We ran BEEF-vdW on rescaled rev-vdW-DF2 geometries on S-doped stepped Ir(211) (one dopant atom on the Ir site 4.6 Å below the surface) (remark: the same calculation in rev-vdW-DF2 missed its lab check on pure metals) and found that its substitution energy (S taken from gaseous H2S minus H2, Ir returned to solid Ir) is 2.57 eV. When Hf on In's site next to a vacancy of Ga in InGaZnO4 [P2/m] (Ga and Zn ordered in rows, charge -1, spin 1/2, on the In site with 6 O at a mean 2.19 Å, about C1 symmetry, nucleus: O with 2 Zn at 1.96 Å and 1 Ga at 2.17 Å, with the most spin) is calculated with HSE06, the principal ¹⁷O hyperfine value (smallest in size) is 77.9 MHz, the principal ¹⁷O hyperfine value (middle in size) is 78.2 MHz, the principal ¹⁷O hyperfine value (largest in size) is -309 MHz and the core-polarization part of the isotropic ¹⁷O hyperfine coupling is 111 MHz. We ran PBE0-D3(BJ)//ωB97X-D3(BJ) on the C⁺ + OH + 2e⁻ product channel in the electron ionization of gas-phase C(OH) (remark: not checked against measurements) and found that its thermochemical threshold energy at 0 K is 17.15 eV. We ran ωB97M-V//PBE0-D3(BJ) on the gas-phase reaction In(NMe2)(OH)2 → In(NMe2)(OH) + OH (remark: not checked against measurements) and found that its bond dissociation enthalpy at 298 K is 355.0 kJ/mol, its Gibbs energy of reaction at 298 K and 1 bar is 308 kJ/mol, its Gibbs energy of reaction at 500 K and 1 bar is 275 kJ/mol and its Gibbs energy of reaction at 700 K and 1 bar is 242 kJ/mol. We ran DD-r²SCAN on a defect pair of carbon incorporated on the aluminum sublattice and carbon incorporated on the aluminum sublattice in sapphire (Al2O3) (in its lowest form at each charge) (remark: the supercell may bias an open shell's anisotropy; not checked against measurements) and found that its slope of the formation energy with tensile biaxial strain in the (001) plane (charge +3, Fermi level at the valence band top) is 351 meV/%, its slope of the formation energy with tensile strain under uniaxial stress along [100] (charge +3, Fermi level at the valence band top, minimum over orientations) is 83 meV/% and its slope of the formation energy with tensile strain under uniaxial stress along [100] (charge +3, Fermi level at the valence band top, maximum over orientations) is 153 meV/%. When an In atom (bonded to 6 O; 3.95 Å from the defect) at an O vacancy holding two H (charge 0; as two H on metals; the missing O was bonded to 3 In and 1 Ga; nearest metals Ga at 1.9 Å, In at 2.3 Å, In at 2.3 Å, In at 2.4 Å and In at 3.5 Å) in amorphous indium gallium zinc oxide with an atomic ratio of In:Ga:Zn = 5:1:3 is calculated with LAK on r²SCAN geometries (remark: such values missed their lab check, which had only other elements; a learned potential made the glass; the sign means little, as η is near 1), the quadrupole coupling C_Q of ¹¹⁵In is -131 MHz. When diamond-structure Ge (Fd-3m) in which In replaces 1.85% of the atoms (N_In = 8.1×10²⁰ cm⁻³) (periodic array of neutral dopants, at the undoped r2SCAN lattice, no spin-orbit coupling, conduction band edge taken at L) is calculated with r2SCAN (remark: the same calculation in HSE06 missed its lab check; the band edge that is followed isn't the host's outermost in this method), the calculated change in the band gap on doping (between the host-like band edges) is -0.104 eV. When a pseudomorphic monolayer of Ag on Mo(110) is calculated with r²SCAN+rVV10 (remark: the clean slab's structure differs between functionals; the added element's arrangement is assumed), the d-band centre of top-layer Ag relative to the Fermi level is -4.49 eV. When the (111) surface of L1_2 Al3Zr with one Cl adatom per cell (116 Å² surface cell) is calculated with r²SCAN + Boltzmann transport (remark: this method missed its lab check on pure metals; a wider cell would probably scatter more), the diffuseness 1 - p of electron scattering (share of drift momentum lost, 0 if specular) is 0.571, the added resistivity times thickness per surface of a thick film is 10.03 μΩ cm nm, the diffuse-scattering cross-section per defect is 9.2 Å² and the rise in resistivity times thickness over the clean surface's, scaled to one defect per nm² is 1.62 μΩ cm nm. We ran transition-state theory on r²SCAN+rVV10 on the reaction SiH2Cl2(g) → SiHCl2* + H* (dissociative adsorption) at neighbouring atoms of two dimers in one row (bare Si and bare Si) on clean Si(001)-2×1 (2.36 nm² cell) (remark: this method missed its lab check on barriers; the path was followed in a higher electronic state) and found that its log10 of the rate constant of crossing the barrier in s⁻¹ (from the adsorbed state, 800 °C) is 10.8 and its log10 of the rate constant of crossing the barrier in s⁻¹ (from the adsorbed state, 1000 °C) is 11.0. When single Al atom on freestanding 1H-WS2 monolayer with an S divacancy formed by removing the top and bottom S atoms of one column (at the transition state for passing through) is calculated with r²SCAN+rVV10, the distance from the sheet's mid-plane is 0.00 Å, the Bader charge of Al is 1.65 e, the Hirshfeld moment of Al is 0.09 μB, the net spin moment is 1 μB, the shortest Al-W distance is 2.40 Å and the deformation energy of the sheet is 5.50 eV. We ran HSE06 on r²SCAN geometries on an O atom (bonded to 1 In, 1 Ga and 2 Zn; 3.06 Å from the defect) at interstitial H (charge -1; as H on metal; nearest metals Zn at 1.6 Å, Zn at 1.9 Å, Zn at 2.8 Å, Zn at 3.0 Å and In at 3.1 Å) in amorphous indium gallium zinc oxide with an atomic ratio of In:Ga:Zn = 2:1:3 (remark: such values missed their lab check; a learned potential made the glass; the structure isn't a minimum in HSE06; usually not the lowest form at this charge) and found that its quadrupole coupling C_Q of ¹⁷O is -2.66 MHz. When solid Y(C2H12B2N)3(thf) (C2H12B2N has SMILES [BH3-][N+]([BH3-])(C)C) (molecular crystal, space group Pca21, 8 formula units per primitive cell) is calculated with PBE0-D4//rev-vdW-DF2 (remark: the same calculation in rev-vdW-DF2 missed its lab check on differences between like compounds), the static sublimation energy (no vibrations) is 114.8 kJ/mol, the sublimation enthalpy at 298 K (estimated as the static energy minus 2RT) is 109.9 kJ/mol and the D4 dispersion part of the static sublimation energy is 121.5 kJ/mol. When the gas-phase reaction HfCl3 → HfCl2 + Cl is calculated with a collision-limit estimate on CCSD(T)//PBE0-D3(BJ) with Lindemann falloff (remark: not checked against measurements), the log10 of an upper bound on the rate constant in s⁻¹ (300 °C, in 100 Pa of N2) is -30.2. When InP (F-43m) with Cd on 3.12% of the In sites (6.1×10²⁰ cm⁻³) (periodic array of neutral dopants, at the undoped r2SCAN+rVV10 lattice, no spin-orbit coupling) is calculated with LAK on r²SCAN geometries (remark: not checked against measurements), the number of free holes per dopant is 1. When an isolated pair of neutral Ar and Ag atoms (lowest electronic state found, relative to the separate atoms) is calculated with scalar-relativistic CCSD(T) (remark: not checked against measurements), the interaction energy (1.3 Å apart) is 36.11 eV, the interaction energy (1.4 Å apart) is 24.29 eV, the interaction energy (1.5 Å apart) is 16.30 eV, the interaction energy (1.6 Å apart) is 10.92 eV, the interaction energy (1.8 Å apart) is 4.930 eV and the interaction energy (2 Å apart) is 2.289 eV.